Computed values

| Compound | Symmetry | Case | Functional | Mean NN distance [angstrom] | Extent of the slab's atomic coordinates along the surface normal [angstrom] | Minimum atomic pair distance r$_{min}$ [angstrom] |
|---|---|---|---|---|---|---|
| B2 ZrRu (110) surface | Pm$\bar{3}$m | film thickness 13.7 Å | DFT (PBEsol) | 2.738 | 11.51 | 2.623 |